DFT results

Cu(111) under 1.5% of biaxial compression; r²SCAN+rVV10; E$_{vac}$ − E$_{F}$: 4.97 eV